Computed values

## FeAl6Sn2 (space group P-62m)
DFT (r2SCAN) results
shear modulus: 40 GPa
Young's modulus: 101 GPa

## orthorhombic NiLaCa (space group Cmcm)
DFT (r2SCAN) results
density: 4.46 g/cm³
energy above competing phases: 1 meV/atom
cohesive energy: 3.73 eV/atom
states at Fermi level: 0.85 per eV per atom